Computed values

- La<sub>2</sub>CaSe<sub>4</sub> in I-42d, (100) facet, outermost layer a half layer of Ca, subsurface 2 Se: r2SCAN+rVV10 scalar surface stress ½ Tr f (positive if tensile) 0.7 N/m
- Li<sub>2</sub>B<sub>6</sub>O<sub>9</sub>F<sub>2</sub> in Cc, native fluorine interstitial (F<sub>i</sub>): r2SCAN with HSE06 band edges emission linewidth at 300 K for electron capture by the 0 charge state 1.09 eV
- CaSc2TiO6 in R3, Mn on Sc's site, site 3a at 0 0 0.22: r2SCAN with HSE06 band edges (remark: further charges may be stable) number of singly occupied orbitals in the +2 charge state 2, number of singly occupied orbitals in the +1 charge state 3, number of singly occupied orbitals in the 0 charge state 4, number of singly occupied orbitals in the -1 charge state 5
- Ta<sub>0.25</sub>Nb<sub>0.75</sub>S<sub>2</sub> in P6<sub>3</sub>/mmc, random solid solution: r2SCAN+rVV10 mean nearest-neighbor Nb–S bond distance 2.48 angstrom, mean nearest-neighbor Ta–S bond distance 2.47 angstrom